r²SCAN on HSE06 geometries gives a B–H defect pair (B$_{\mathrm{C}}$–H$_{\mathrm{i}}$) in 4H-silicon carbide (4H polytype, charge -1, spin 1/2, on the quasi-cubic site of C, about Cs symmetry, nucleus: B with 1 H at 1.31 Å and 4 Si at 1.93 to 1.99 Å, part of the defect, 1.31 Å from the atom with the most spin) (remark: this charge is never the stable one) a quadrupole coupling eQVzz/h of ¹¹B of 1.16 MHz and a net spin on the atom (in its Voronoi cell) of 0.079 electrons. r²SCAN + Boltzmann transport with a constant mean free path predicts that Ca2Ir2Si (space group C2/c) (r2SCAN structure, axes b < c < a) (remark: this method missed its lab check; the bands' parts of the mean Hall coefficient nearly cancel, so unequal scattering could change even its sign; so anisotropic that a polycrystal's value can lie far from the mean) has an apparent carrier density from the size of the mean Hall coefficient at 295 K of 3.46 ×10²² cm⁻³ and a Hall mobility at 295 K per nm of mean free path of 0.456 cm²/(V s). PBE0-D3(BJ)//ωB97X-D3(BJ) predicts that the gas-phase conversion of RhCl(CO)$_{2}$ to Rh(HCOO)(CO)$_{2}$ via protonolysis by HCOOH with release of HCl (remark: the same calculation in ωB97M-V missed its lab check on transition metals' reaction enthalpies) has a reaction enthalpy at 298 K of -24.3 kJ/mol. DFT (r2SCAN) predicts that cobalt disilicide (space group Fm$\bar{3}$m) (fluorite structure, uniaxial tension along [100], all other stress components relaxed) (remark: run without spin, though a magnetic state lies lower at the highest stress; past the first instability in r2SCAN) has a lowest phonon frequency (over a small supercell's wavevectors without the translations, negative if imaginary, at 15% tensile strain) of -1.13 THz, a lowest phonon frequency (over a small supercell's wavevectors without the translations, negative if imaginary, at 17.5% tensile strain) of -1.66 THz, a lowest phonon frequency (over a small supercell's wavevectors without the translations, negative if imaginary, at 20% tensile strain) of -1.92 THz, a lowest phonon frequency (over a small supercell's wavevectors without the translations, negative if imaginary, at 30% tensile strain) of -1.48 THz and a lowest phonon frequency (over a small supercell's wavevectors without the translations, negative if imaginary, at 47.5% tensile strain) of -5.57 THz. DFT (r2SCAN) predicts that H$_{\mathrm{i}}$ migration in sinoite (disilicon dinitride oxide) (path: the lowest for long-range travel along one line, charge -1) (remark: a rival form or path lies close; not checked against measurements) has a migration barrier at a hydrostatic volume change of -1.5% of 0.885 eV, a migration barrier at a hydrostatic volume change of +1.5% of 0.986 eV, a migration barrier at -2% biaxial strain in the (001) plane of 0.831 eV, a migration barrier at +2% biaxial strain in the (001) plane of 1.140 eV, a migration barrier at -1% strain under uniaxial stress along [100] of 0.865 eV and a migration barrier at +1% strain under uniaxial stress along [100] of 1.001 eV. RPBE//rev-vdW-DF2 gives Ir(C2H4)F5 adsorbed on Ir(111) (remark: the same calculation in rev-vdW-DF2 missed its lab check) a formation energy (against Ir(s), CH4(g), HF(g) and H2(g)) of 5.47 eV. HSE06 on r²SCAN+rVV10 geometries predicts that Y-substituted m-phase Hf$_{0.5}$Zr$_{0.5}$O$_{2}$ (P21/c) with an Y cation fraction of 6.25% and a compensating O-vacancy fraction of 1.56% (on a (111) polar-phase template at 0% epitaxial strain, in its own energetically favored orientation, one Hf$_{15}$Zr$_{15}$Y$_{2}$O$_{63}$ quasirandom configuration) (remark: not checked against measurements; the monoclinic phase is strongly distorted) has a calculated band gap (counting any defect levels) of 5.41 eV. HISS predicts that Al on In's site near the interface of amorphous Al2O3 on bixbyite In2O3(001) (6.6 Å into the bixbyite In2O3 from interface 1) (remark: one site in one model; the same calculation in HSE06 missed its lab check) has a transition level above valence band of bixbyite In2O3 (+2/0) of 1.50 eV. DFT (LDA) gives rutile TiO2 ((001) film at -2% biaxial strain, space group P42/mnm, the ideal rutile cell's axes a ≤ b) (remark: not checked against measurements) a lattice constant a of 4.460 Å, a lattice constant b of 4.460 Å, a lattice constant c of 2.961 Å and a volume per formula unit of 29.46 Å³. HSE06 ΔSCF predicts that a Si atom (bonded to 4 O at 1.60 to 1.65 Å; 2.5 Å into the amorphous SiO2 from the Si/SiO2 interface at the channel's lower face) in a stack of HfO$_{2}$ on SiO$_{2}$/Si(001) (remark: atoms' shifts narrowly missed their lab check; one small model of the interface; the frozen core made Si's shifts 12% too large in test molecules; includes this model's interface dipole) has a core-level Si 2p binding-energy shift (relative to the mean line inside the Si) of 3.16 eV. DFT (r2SCAN) predicts that a Si-site vacancy (V$_{\mathrm{Si}}$) in titanium disilicide (space group Cmcm) (remark: this method missed its lab check on diffusion in compounds) has a migration barrier (along a) of 0.95 eV, an activation energy of diffusion, formation plus migration (along a, stoichiometric crystal at 300 °C) of 1.85 eV, a migration barrier counted from the lowest metastable state on its path (along a) of 0.63 eV, a migration barrier (along b) of 1.77 eV, an activation energy of diffusion, formation plus migration (along b, stoichiometric crystal at 300 °C) of 2.67 eV and a migration barrier (along c) of 0.28 eV. ωB97X-D3(BJ) predicts that gaseous WCp(CO)2(NO)⁻ (doublet, anion of: dicarbonyl(cyclopentadienyl)(nitrosyl)tungsten) has a zero-point energy of 2.931 eV. DFT (r2SCAN) gives Y on Si's site in diamond cubic Si (space group Fd-3m) (charge -1) (remark: such values missed their lab check; one k-point can split like atoms by about 0.3 eV; the frozen core may make Si's shifts 10 to 20% too large) an initial-state Si 2p binding-energy shift from the perfect crystal (mean over 3 atoms 3.9 Å from the defect's centre, the higher in value of 2 sorts there) of -0.09 eV, an initial-state Si 2p binding-energy shift from the perfect crystal (one atom 4.5 Å from the defect's centre, the lower in value of 2 sorts there) of -0.30 eV, an initial-state Si 2p binding-energy shift from the perfect crystal (mean over 3 atoms 4.5 Å from the defect's centre, the higher in value of 2 sorts there) of -0.15 eV and an initial-state Si 2p binding-energy shift from the perfect crystal (mean over 3 atoms 6.0 Å from the defect's centre) of -0.32 eV. DFT-PBEsol gives polar orthorhombic (Pca21) Hf0.5Zr0.5O2 with Al on 6.25% of the cation sites and compensating vacancies on 1.56% of the O sites (clamped to the polar phase's (111) plane at +1% biaxial strain, in its own lowest orientation, one quasi-random Hf15Zr15Al2O63 cell) (remark: not checked against measurements) a shortest edge of the pseudocubic cell of 5.027 Å, a middle edge of the pseudocubic cell of 5.052 Å and a longest edge of the pseudocubic cell of 5.258 Å. rev-vdW-DF2 gives the reaction SiH2OCH(CH2N(CH3)2)(CH3)* → SiHOCH(CH2N(CH3)2)(CH3)* + H* on Ni(111) (remark: this method missed its lab check) an activation barrier from the adsorbed reactant of 0.03 eV. DFT (r2SCAN) predicts that lutetium-doped tetragonal HfO$_{2}$ (space group P42/nmc) with Lu on 6.25% of its cation sites and compensating vacancies on 1.56% of its O sites (zero external stress, random alloy modelled by one Hf$_{30}$Lu$_{2}$O$_{63}$ SQS) (remark: not checked against measurements; the tetragonal cell is distorted, and is tetragonal only on average) has a mean optical permittivity of 4.66. r²SCAN on HSE06 geometries gives an As-for-O substitution (As$_{\mathrm{O}}$) in monoclinic hafnium oxide (space group P2$_{1}$/c) (charge +2, spin 1/2, on the O site with 3 Hf at a mean 2.08 Å, about C1 symmetry, nucleus: O with 1 As at 1.91 Å and 3 Hf at 2.19 to 2.21 Å, 1.91 Å from the atom with the most spin) (remark: this charge is never the stable one) a quadrupole coupling eQVzz/h of ¹⁷O of -4.52 MHz and a net spin on the atom (in its Voronoi cell) of 0.064 electrons. B3LYP-D4/C-PCM predicts that the second transition state in the aqueous cleavage of the Sc-N bond of Sc(OH)2(H2O)-NHSc(OH)2(H2O) (a cluster model of ScN) by H2O2 (keeping its O-O bond) (3 further explicit waters, etchant at 1 mol/L, a path on which the metal first binds the new group; at this point: H transfer) has a Sc-N distance (bond to the leaving group) of 2.209 Å and a magnitude of the imaginary frequency of 670 cm-1. r²SCAN+rVV10//rev-vdW-DF2 predicts that Al(dmap) adsorbed on Al-terminated θ-CuAl2(001) precovered with 2.7 dmap per nm² (1.83 nm² cell, dmap: 1-dimethylamino-2-propoxide) (remark: the same calculation in rev-vdW-DF2 missed its lab check on clean surfaces; the surface itself rearranges; the search may have missed a lower arrangement of the layer) has a formation energy (against Al(s), CH4(g), H2O(g), NH3(g) and H2(g)) of 5.25 eV. r²SCAN on HSE06 geometries gives a Cu-for-Zr substitution (Cu$_{\mathrm{Zr}}$) in monoclinic zirconia (space group P2$_{1}$/c) (charge +2, spin 3/2, about C1 symmetry, nucleus: Cu with 4 O at 1.80 to 1.84 Å, part of the defect, 1.84 Å from the atom with the most spin) (remark: not checked against measurements; a lower, rearranged state exists; the ground state is unsure) a quadrupole coupling eQVzz/h of ⁶³Cu of 75.1 MHz. ωB97M-V//ωB97X-D3(BJ) predicts that the gas-phase ion-pair formation e⁻ + AlH(NEt2) → AlH⁻ + NEt2⁺ (rearranged) + e⁻ (remark: not checked against measurements) has a thermochemical threshold energy at 0 K of 7.28 eV. HSE06-D3(BJ)//r²SCAN+rVV10 gives the reaction O-H* + MoO2Cl2 → O-MoO2Cl* + HCl at a full inhibitor layer of CF3COOH (bound by CF3COOH + OH* → C2O2F3* + H2O; 3.6 per nm²) on amorphous Al$_{2}$O$_{3}$ with 7.2 OH/nm² (lateral cell area: 1.11 nm²) (remark: not checked against measurements; an unconfirmed saddle; one patch of a glass that a learned potential made; the slab has a lower form) a transition-state energy (relative to the separated reactants) of 0.82 eV and an activation barrier (from the adsorbed state) of 1.53 eV. RPBE//rev-vdW-DF2 predicts that the reaction SiH2OC(CH3)(CHC(CH3)(O))* → acac* + SiH2* on Sc/Si-terminated ScSi(010) (axes c < a < b) (acac: acetylacetonate) (remark: the program warned about an electronic state) has an activation barrier from the adsorbed reactant of 0.33 eV. rev-vdW-DF2//r²SCAN+rVV10 gives the reaction WOCl4 → WCl4* + O* on pristine W(110) (lateral cell area: 1.13 nm²) (remark: not checked against measurements) a reaction energy (from the separated reactants to the adsorbed products) of -5.74 eV. rev-vdW-DF2//r²SCAN+rVV10 gives the etch step (*O)3SiH + H2O(g) → (*O)3Si(OH) + H2(g) (H2O replacing H) on low-cristobalite SiO$_{2}$(101) carrying 4.9 single silanol (≡Si–OH) sites per nm² (periodic slab with a lateral area of 1.63 nm²) (remark: r2SCAN+rVV10 missed its lab check on barriers) an activation barrier (from the adsorbed state) of 1.78 eV, a transition-state energy (relative to the separated reactants) of 1.11 eV and a reverse barrier (from the adsorbed products) of 2.26 eV. r²SCAN-D4/SMD//B3LYP-D4 predicts that the scission of the Si-N bond of SiF$_{3}$-NHSiH$_{3}$ (a Si3N4 model cluster) by HF$_{2}$⁻ in aqueous solution (3 added explicit waters, c(etchant) = 1 mol/L, associative path instead of the lowest path located) (remark: this method missed its lab check; the vibrations don't confirm a saddle; ωB97M-V's Si-N barriers are far below those from measured etch rates) has a Gibbs energy barrier at 25 °C (largest rise from the reactants or any minimum reached first) of 29.3 kJ/mol. transition-state theory on RPBE with r²SCAN+rVV10's prefactor predicts that a single Cu adatom on Ru(0001) with Zr in a quarter of its top layer (remark: not checked against measurements; the added element's arrangement is assumed) has a rate per path of hopping in the easiest direction (25 °C) of 1600 s⁻¹, a rate per path of hopping in the easiest direction (100 °C) of 130000 s⁻¹, a rate per path of hopping in the easiest direction (250 °C) of 1.8e+07 s⁻¹ and a rate per path of hopping in the easiest direction (400 °C) of 2.8e+08 s⁻¹. r²SCAN-D4/SMD//B3LYP-D4 with no outer waters and a literature proton hydration energy predicts that the dissociation of [Co(H$_{2}$O)$_{6}$]³⁺ into [Co(OH)(H$_{2}$O)$_{5}$]²⁺ and H⁺ in water (remark: the same calculation in ωB97M-V/SMD missed its lab check; the method's mean absolute error on like measurements is 4.0 log units) has a pKa at 25 °C of -6.7. binary-encounter-Bethe (BEB) theory on Hartree-Fock orbitals with an ωB97M-V threshold predicts that gaseous MoCl4(NCMe) (name: (acetonitrile)tetrachloromolybdenum) (remark: not checked against measurements; Hartree-Fock's electronic state may differ from DFT's) has a total electron-impact ionization cross section at 10 eV of 0.292 Å², a total electron-impact ionization cross section at 12 eV of 0.747 Å², a total electron-impact ionization cross section at 15 eV of 3.02 Å², a total electron-impact ionization cross section at 20 eV of 8.18 Å², a total electron-impact ionization cross section at 30 eV of 15.4 Å² and a total electron-impact ionization cross section at 50 eV of 21.3 Å². ωB97M-V/SMD//B3LYP-D4 with 12 explicit outer waters predicts that the aqueous [GaF(OH)(H$_{2}$O)$_{4}$]⁺ ion (octahedral, S = 0) has a total intrinsic atomic orbital charge on the outer waters of 0.39 e. r²SCAN on HSE06 geometries gives a Cu-for-Hf substitution (Cu$_{\mathrm{Hf}}$) in ordered Hf$_{0.5}$Zr$_{0.5}$O$_{2}$ (space group Pc) (polar orthorhombic phase, Hf and Zr in alternate (001) planes, charge -2, spin 1/2, about C1 symmetry, nucleus: O with 1 Hf at 2.11 Å, 2 Zr at 2.12 to 2.21 Å and 1 Cu at 2.19 Å, 2.19 Å from the atom with the most spin) (remark: in a test radical the isotropic part was over 25% off the all-electron value) an isotropic ¹⁷O hyperfine coupling a of -29.7 MHz and an axial ¹⁷O hyperfine coupling b (A∥ = a + 2b) of -10.3 MHz. HSE06 ΔSCF on r²SCAN geometries predicts that a Zn self-interstitial (Zn$_{\mathrm{i}}$) in IGZO (space group P2/m) (Ga and Zn ordered in rows, charge +2, on the In site with 6 O at 2.17 to 2.23 Å, atom: O with 2 Zn at 1.94 to 2.13 Å and 2 In at 2.19 Å, 1.9 Å from the defect) (remark: such values missed their lab check; metastable, as the same atoms form a lower defect) has a core-level O 1s binding-energy shift (relative to the same site in the perfect crystal) of 0.89 eV and a core-level O 1s binding-energy shift (relative to the mean over O's sites in the perfect crystal) of 0.66 eV.